## CH3C(N)NCHO adsorbed on Cu(111)
rev-vdW-DF2 results
shortest interfacial N–Cu bond, adsorbate N to surface Cu: 1.95 angstrom
shortest interfacial O–Cu bond, adsorbate O to surface Cu: 2.12 angstrom
r(C–C) within the adsorbate: 1.50 angstrom
longest intra-adsorbate C-N bond length: 1.40 angstrom
C–O bond distance in the adsorbate: 1.26 angstrom